First-principles data

Task: estimate the transition-state theory on ωB97M-V//r²SCAN+rVV10 result for the reaction O-H* + Hf(NMe2)4 → O-Hf(NMe2)3* + HNMe2 (Hf(NMe2)4 = tetrakis(dimethylamido)hafnium) at a full inhibitor layer of butyl(dimethylamino)dimethylsilane (bound by SiMe2(nBu)(NMe2) + H* → SiC6H15* + C2H7N; 2.5 per nm²), less one molecule per cell, on amorphous HfO2 with 6.7 OH per nm² (1.19 nm² cell, gas at 10 Pa) (remark: not checked against measurements; one patch of a glass that a learned potential made; with estimated vibrations).
Answer: activation energy for reaction out of the adsorbed state from the Arrhenius equation at 250 °C 0.08 eV, log k (base 10, k in s⁻¹) for the surface reaction from the adsorbed state at 250 °C 12.3, log10(k_rev/s⁻¹) at 250 °C 6.4 and base-10 logarithm of the reactive sticking coefficient, 250 °C -3.9

Task: estimate the transition-state theory on r²SCAN+rVV10 result for the reaction [C6H6N]* + SiH3(NSi2H6) → NSi2H6* + [C6H6N]SiH3 at a full inhibitor layer of aniline (bound by aniline → C6H6N* + ½ H2; 5.4 per nm²) on clean Cu(111) surface (1.48 nm² cell, gas at 10 Pa) (remark: not checked against measurements; a surface atom is drawn up, over an unknown barrier; an inhibitor lifts off the surface, over an unknown barrier; from a constrained structure, not a true saddle; with estimated vibrations).
Answer: activation energy for reaction out of the adsorbed state from the Arrhenius equation at 250 °C 2.76 eV, log10 A (s⁻¹), reaction from the adsorbed state, 250 °C 10.0, log k (base 10, k in s⁻¹) for the surface reaction from the adsorbed state at 250 °C -16.7 and base-10 logarithm of the reactive sticking coefficient, 250 °C -30.8

Task: estimate the transition-state theory on rev-vdW-DF2//r²SCAN+rVV10 result for the reaction RuEt(CO)2* + H2 → RuH(CO)2* + C2H6 on TiN(111), with a full layer of O in the places of the next N, and H on one O in three, carrying the product of O-H* + RuCpEt(CO)2 → O-RuEt(CO)2* + CpH (0.93 nm² cell, gas at 10 Pa) (remark: not checked against measurements; a higher saddle may lie on the way; the precursor's own reaction is doubtful).
Answer: activation energy for reaction out of the adsorbed state from the Arrhenius equation at 250 °C 1.26 eV, log k (base 10, k in s⁻¹) for the surface reaction from the adsorbed state at 250 °C -1.4, log10(k_rev/s⁻¹) at 250 °C 10.8 and base-10 logarithm of the reactive sticking coefficient, 250 °C -14.3

Q: What does transition-state theory on rev-vdW-DF2//r²SCAN+rVV10 give for the reaction HfCl4 → HfCl3* + Cl* at a full inhibitor layer of 1-octanethiol (bound by OctSH → C8H17S* + ½ H2; 6.1 per nm²) on clean W(110) surface (1.48 nm² cell, gas at 10 Pa) (remark: not checked against measurements; a higher saddle may lie on the way; an unconfirmed saddle; with estimated vibrations)?
A: The activation energy for reaction out of the adsorbed state from the Arrhenius equation at 250 °C is 3.34 eV, the log k (base 10, k in s⁻¹) for the surface reaction from the adsorbed state at 250 °C is -20.9, the log10(k_rev/s⁻¹) at 250 °C is 10.1 and the log10 of forward reaction events per site per second at 250 °C, disregarding the reverse reaction is -31.9.

Task: estimate the transition-state theory on r²SCAN+rVV10 result for the reaction O-H* + Mo(PhEt)2 → O-Mo(PhEt)(PhEt·H)* (Mo(PhEt)2 = bis(ethylbenzene)molybdenum) on α-cristobalite SiO2(101) with 4.9 single silanols per nm² (1.63 nm² cell, gas at 10 Pa) (remark: this method missed its lab check on sticking probabilities; a lower path may exist).
Answer: activation energy for reaction out of the adsorbed state from the Arrhenius equation at 250 °C 1.27 eV, log10 A (s⁻¹), reaction from the adsorbed state, 250 °C 11.8, log k (base 10, k in s⁻¹) for the surface reaction from the adsorbed state at 250 °C -0.5, log10(k_rev/s⁻¹) at 250 °C 4.3 and log10 of forward reaction events per site per second at 250 °C, disregarding the reverse reaction -5.8

Task: estimate the transition-state theory on r²SCAN+rVV10 result for the reaction N-H* + MoO2Cl2 → N-MoO2Cl* + HCl on silicon (100)-(2×1) surface in which every dimer carries one NH2 group and one hydrogen atom (NH2 always on the same side of the row) (1.18 nm² cell, gas at 10 Pa) (remark: this method missed its lab check on sticking probabilities).
Answer: activation energy for reaction out of the adsorbed state from the Arrhenius equation at 250 °C 0.44 eV, log10 A (s⁻¹), reaction from the adsorbed state, 250 °C 12.8, log k (base 10, k in s⁻¹) for the surface reaction from the adsorbed state at 250 °C 8.6 and base-10 logarithm of the reactive sticking coefficient, 250 °C -1.3

Q: What does transition-state theory on optB88-vdW//r²SCAN+rVV10 give for the reaction C2H5O* + H2 → EtOH + H* at a full inhibitor layer of ethanol (bound by EtOH + OH* → C2H5O* + H2O; 5.7 per nm²) on wz-CoO(0001) with 5.7 bridging OH nm⁻², as a model of the native oxide on cobalt (1.40 nm² cell, gas at 10 Pa) (remark: r2SCAN+rVV10 missed its lab check on layers' densities and losses; includes a rearrangement of the surface; the reference surface relaxed to a lower form; this method nearly closes the oxide's gap)?
A: The activation energy for reaction out of the adsorbed state from the Arrhenius equation at 250 °C is 0.54 eV and the log k (base 10, k in s⁻¹) for the surface reaction from the adsorbed state at 250 °C is 6.1.

Q: What does transition-state theory on rev-vdW-DF2//r²SCAN+rVV10 give for the reaction C5H7O2* + H2O → Hacac + OH* at a full inhibitor layer of acetylacetone (enol) (bound by Hacac → C5H7O2* + ½ H2; 2.7 per nm²) on clean Co(0001) surface (1.47 nm² cell, gas at 10 Pa) (remark: r2SCAN+rVV10 missed its lab check on layers' densities and losses; a higher saddle may lie on the way)?
A: The activation energy for reaction out of the adsorbed state from the Arrhenius equation at 250 °C is 0.64 eV, the log k (base 10, k in s⁻¹) for the surface reaction from the adsorbed state at 250 °C is 4.6, the log10(k_rev/s⁻¹) at 250 °C is 12.8 and the base-10 logarithm of the reactive sticking coefficient, 250 °C is -7.9.

Q: What does transition-state theory on optB88-vdW//r²SCAN+rVV10 give for the reaction Co(CO)2(C5H4)* + H2 → Co(CO)(C5H4)(H2)* + CO (with the co-reactant's H-H bond parted) on Cu2O(100) with 5.6 bridging OH per nm² (a model of copper's native oxide), carrying the product of CoCp(CO)2 → C7H4CoO2* + H* (by C-H scission) (1.43 nm² cell, gas at 10 Pa) (remark: not checked against measurements; a higher saddle may lie on the way; a spin crossing wasn't calculated; an approximate top, which may be no true saddle; its electronic state is in doubt; the precursor's own reaction is doubtful; with estimated vibrations)?
A: The activation energy for reaction out of the adsorbed state from the Arrhenius equation at 250 °C is 2.13 eV, the log k (base 10, k in s⁻¹) for the surface reaction from the adsorbed state at 250 °C is -8.4, the log10(k_rev/s⁻¹) at 250 °C is 0.7 and the base-10 logarithm of the reactive sticking coefficient, 250 °C is -21.4.

Q: What does transition-state theory on rev-vdW-DF2//r²SCAN+rVV10 give for the reaction Hf(OiPr)4 → C12H27HfO4* + H* (by C-H scission, on the surface's metal atoms; Hf(OiPr)4 = tetraisopropoxohafnium) on bare TaN(100) (cubic, distorted) (1.54 nm² cell, gas at 10 Pa) (remark: this method missed its lab check on sticking probabilities; a structure isn't fully relaxed; its electronic state is in doubt; the ideal slab's distortion is peculiar to this cell)?
A: The activation energy for reaction out of the adsorbed state from the Arrhenius equation at 250 °C is 0.98 eV, the log k (base 10, k in s⁻¹) for the surface reaction from the adsorbed state at 250 °C is 3.1, the log10(k_rev/s⁻¹) at 250 °C is -2.5 and the base-10 logarithm of the reactive sticking coefficient, 250 °C is 0.0.

Task: estimate the transition-state theory on ωB97M-V//r²SCAN+rVV10 result for the reaction Ru(PhEt)(Et-chd) → Ru(PhEt)* + Et-chd (Ru(PhEt)(Et-chd) = (1-ethyl-1,4-cyclohexadiene)(ethylbenzene)ruthenium) on adsorbate-free amorphous Al2O3 (1.11 nm² cell, gas at 10 Pa) (remark: r2SCAN+rVV10 missed its lab check on sticking probabilities; a higher saddle may lie on the way; a lower path may exist; crowded by its periodic images; includes a rearrangement of the surface; one patch of a glass that a learned potential made; the saddle may be that of another motion).
Answer: activation energy for reaction out of the adsorbed state from the Arrhenius equation at 250 °C 1.87 eV and log k (base 10, k in s⁻¹) for the surface reaction from the adsorbed state at 250 °C -2.3

Q: What does transition-state theory on optB88-vdW//r²SCAN+rVV10 give for the reaction Ru(tmm)(CO)3 → C7H5O3Ru* + H* (by C-H scission; Ru(tmm)(CO)3 = tricarbonyl(trimethylenemethane)ruthenium) at a full inhibitor layer of pinacolborane (bound by HBpin → BC6H12O2* + ½ H2; 2.5 per nm²) on clean Ru(0001) surface (1.57 nm² cell, gas at 10 Pa) (remark: not checked against measurements; from a constrained structure, not a true saddle; the inhibitors move aside, over an unknown barrier; the top may be a constrained point on the way into the layer; with estimated vibrations)?
A: The activation energy for reaction out of the adsorbed state from the Arrhenius equation at 250 °C is 1.98 eV, the log k (base 10, k in s⁻¹) for the surface reaction from the adsorbed state at 250 °C is -7.0, the log10(k_rev/s⁻¹) at 250 °C is 3.3 and the base-10 logarithm of the reactive sticking coefficient, 250 °C is -20.4.